First-principles data

crystal	symmetry	system	theory	remark	result
FePdS<sub>2</sub>	P-6m2	uniaxially strained by -3% along [0001], zero transverse strain	DFT (PBEsol)	-	⟨d<sub>NN</sub>⟩ 2.203 Å; minimum first-shell distance around S 2.200 Å; distance from S to its farthest first-shell neighbor 2.211 Å
FeTi2S4	Fd-3m	-	DFT (PBEsol)	not the ground state; doubtful	⟨d<sub>NN</sub>⟩ 2.264 Å
TaSb	P2<sub>1</sub>3	keeping the ScSb lattice	DFT (PBEsol)	-	⟨d<sub>NN</sub>⟩ 2.855 Å; Ta-site bond length averaged over the 13 nearest neighbours 3.242 Å
omega-titanium	-	+3.6% shear deformation between [11-20] and [1-100]	DFT (r2SCAN)	-	⟨d<sub>NN</sub>⟩ 2.668 Å; minimum first-shell distance around Ti 2.590 Å; distance from Ti to its farthest first-shell neighbor 3.027 Å
Co<sub>3</sub>Ni<sub>5</sub>Si<sub>4</sub>	P3m1	keeping the Co<sub>3</sub>Ni<sub>5</sub>Ge<sub>4</sub> lattice	DFT (r2SCAN)	-	⟨d<sub>NN</sub>⟩ 2.359 Å; Si-site bond length averaged over the 11 nearest neighbours 2.504 Å
InAl<sub>3</sub>PBi<sub>3</sub>	Pmm2	keeping the InGa<sub>3</sub>PBi<sub>3</sub> lattice	DFT (r2SCAN)	-	⟨d<sub>NN</sub>⟩ 2.611 Å
CrSnS2	R-3m	spins 120° spiral	DFT (PBEsol)	-	⟨d<sub>NN</sub>⟩ 2.446 Å
CsHgN3O6	R3	-4.5% biaxial strain in the (0001) plane, other dimensions held	hybrid DFT (HSE06)	-	⟨d<sub>NN</sub>⟩ 1.515 Å; minimum first-shell distance around Cs 3.065 Å; distance from Cs to its farthest first-shell neighbor 3.240 Å
tin(IV) sulfide	-	sheet	DFT (r2SCAN)	-	⟨d<sub>NN</sub>⟩ 2.574 Å; thickness between the outermost atoms 2.925 Å; a-axis length 3.670 Å; Sn-site bond length averaged over the 6 nearest neighbours 2.574 Å
anti-CdCl2-type diyttrium carbide	-	+1.8% shear deformation between [0001] and [11-20]	DFT (r2SCAN)	-	⟨d<sub>NN</sub>⟩ 2.485 Å; minimum first-shell distance around Y 2.485 Å; distance from Y to its farthest first-shell neighbor 2.490 Å
rhombohedral perovskite lanthanum gallate	-	+5.4% shear deformation between [0001] and [1-100]	hybrid DFT (HSE06)	-	⟨d<sub>NN</sub>⟩ 2.052 Å; minimum first-shell distance around O 1.947 Å; distance from O to its farthest first-shell neighbor 2.015 Å
Co<sub>7</sub>Ni	I4/mmm	keeping the Co<sub>7</sub>Ir lattice	DFT (r2SCAN)	-	⟨d<sub>NN</sub>⟩ 2.456 Å; Ni-site bond length averaged over the 14 nearest neighbours 2.637 Å
TaCu<sub>6</sub>Al<sub>5</sub>	Cmmm	+2.4% biaxial strain in (001), no Poisson relaxation	DFT (r2SCAN)	-	⟨d<sub>NN</sub>⟩ 2.554 Å; minimum first-shell distance around Ta 2.697 Å; distance from Ta to its farthest first-shell neighbor 3.148 Å
VFeAs2	Pmc2_1	spins 90° spiral	DFT (PBEsol)	-	⟨d<sub>NN</sub>⟩ 2.370 Å
SnSeO	P3<sub>1</sub>	+1% biaxial strain in (0001), no Poisson relaxation	DFT (r2SCAN)	-	⟨d<sub>NN</sub>⟩ 2.148 Å; minimum first-shell distance around Sn 1.960 Å; distance from Sn to its farthest first-shell neighbor 1.977 Å
Rb<sub>2</sub>Pb<sub>2</sub>AsP	R3m	keeping the Cs<sub>2</sub>Pb<sub>2</sub>AsP lattice	hybrid DFT (HSE06)	-	⟨d<sub>NN</sub>⟩ 3.001 Å; Rb-site bond length averaged over the 3 nearest neighbours 3.376 Å
InGaSSe	-	sheet, under an in-plane biaxial strain of -0.75%	DFT (r2SCAN)	-	⟨d<sub>NN</sub>⟩ 2.424 Å; thickness between the outermost atoms 3.166 Å; minimum first-shell distance around Ga 2.353 Å; distance from Ga to its farthest first-shell neighbor 2.597 Å
Ba<sub>3</sub>CaAg<sub>4</sub>Se<sub>2</sub>Te<sub>2</sub>F<sub>4</sub>	I4mm	+2.4% biaxial strain in (001), no Poisson relaxation	hybrid DFT (HSE06)	-	⟨d<sub>NN</sub>⟩ 2.656 Å; minimum first-shell distance around Ag 2.796 Å; distance from Ag to its farthest first-shell neighbor 3.250 Å
PtNiGe<sub>2</sub>	Pm	+2.4% biaxial strain in (100), no Poisson relaxation	DFT (r2SCAN)	-	⟨d<sub>NN</sub>⟩ 2.429 Å; minimum first-shell distance around Ge 2.387 Å; distance from Ge to its farthest first-shell neighbor 3.036 Å
Ta2SnTe4	Imm2	on the lattice of Ta2SnSe4	DFT (r2SCAN)	-	⟨d<sub>NN</sub>⟩ 2.744 Å; average Te-site bond length (first coordination sphere) 2.764 Å
Ti2Fe2Rh2GaAl	P-4m2	+2.25% shear strain between [100] and [001]	DFT (r2SCAN)	-	⟨d<sub>NN</sub>⟩ 2.533 Å; minimum first-shell distance around Rh 2.536 Å; distance from Rh to its farthest first-shell neighbor 2.596 Å
NbFe<sub>2</sub>Au<sub>8</sub>	C2/m	keeping the NbFe<sub>2</sub>Pd<sub>8</sub> lattice	DFT (PBEsol)	-	⟨d<sub>NN</sub>⟩ 2.621 Å; Au-site bond length averaged over the 12 nearest neighbours 2.733 Å
TiMoPdSi<sub>3</sub>	Amm2	keeping the TiMoNiSi<sub>3</sub> lattice	DFT (PBEsol)	-	⟨d<sub>NN</sub>⟩ 2.462 Å; Pd-site bond length averaged over the 6 nearest neighbours 2.477 Å
In3Te2S2	C2/m	on the lattice of Y3Te2S2	DFT (PBEsol)	-	⟨d<sub>NN</sub>⟩ 2.760 Å; average In-site bond length (first coordination sphere) 2.655 Å
Ta<sub>2</sub>NbVC<sub>3</sub>	Cm	keeping the Ta<sub>2</sub>HfVC<sub>3</sub> lattice	DFT (r2SCAN)	-	⟨d<sub>NN</sub>⟩ 2.128 Å; Nb-site bond length averaged over the 4 nearest neighbours 2.204 Å
HfVBr<sub>6</sub>	P-31m	120-degree spiral spin configuration	rev-vdW-DF2	-	⟨d<sub>NN</sub>⟩ 2.609 Å
CdZrO3	R-3	on the lattice of NiZrO3	hybrid DFT (HSE06)	-	⟨d<sub>NN</sub>⟩ 2.000 Å; Cd-site bond length averaged over the 6 nearest neighbours 2.209 Å
Ti<sub>3</sub>Te<sub>2</sub>Se	R32	keeping the Zr<sub>3</sub>Te<sub>2</sub>Se lattice	DFT (PBEsol)	-	⟨d<sub>NN</sub>⟩ 2.819 Å; Ti-site bond length averaged over the 6 nearest neighbours 2.841 Å
In<sub>4</sub>SnSe<sub>8</sub>	R3m	uniaxially strained by +3% along [1-100], zero transverse strain	DFT (r2SCAN)	-	⟨d<sub>NN</sub>⟩ 2.663 Å; minimum first-shell distance around Sn 2.651 Å; distance from Sn to its farthest first-shell neighbor 2.880 Å
La2Ru3CoAl4	P-4m2	on the lattice of La2Ru3CoGa4	DFT (r2SCAN)	-	⟨d<sub>NN</sub>⟩ 2.580 Å; Al-site bond length averaged over the 5 nearest neighbours 2.485 Å
1T-chromium ditelluride	P-3m1	keeping the NbTe<sub>2</sub> lattice	r²SCAN+rVV10	-	⟨d<sub>NN</sub>⟩ 2.702 Å; Cr-site bond length averaged over the 6 nearest neighbours 2.702 Å
ZrSn2	I41/amd	on the lattice of ZrIn2	DFT (r2SCAN)	-	⟨d<sub>NN</sub>⟩ 2.975 Å; Sn-site bond length averaged over the 12 nearest neighbours 3.155 Å